Computed values

formula  symmetry  method  result
TiPN3  C2/c  r2SCAN meta-GGA  distance between the nearest phosphorus and nitrogen atoms 1.61 angstrom; distance between the nearest titanium and nitrogen atoms 1.96 angstrom
Ca₂Ge₃Ni₄  Cmce, orthorhombic  r2SCAN meta-GGA  distance between the nearest nickel and germanium atoms 2.38 angstrom; distance between the nearest calcium and nickel atoms 2.77 angstrom
AgBr₆TiTl  P312, trigonal  r²SCAN+rVV10  distance between the nearest titanium and bromine atoms 2.52 angstrom; distance between the nearest silver and bromine atoms 2.83 angstrom; distance between the nearest thallium and bromine atoms 3.22 angstrom
Hf3Cu2Ga4  C2/m  r2SCAN meta-GGA  distance between the nearest copper and gallium atoms 2.37 angstrom; distance between the nearest hafnium and gallium atoms 2.85 angstrom